DFT results

DFT-PBEsol predicts that Co6TiSiGe5 in P6mm (-0.75% uniaxial strain along [0001]) has a mean transverse strain of 0.228 %.

PBE+D3 gives STeZn2 in R3m, rhombohedral (+1.6% (0001) biaxial strain) a calculated smallest direct gap of 0.328 eV.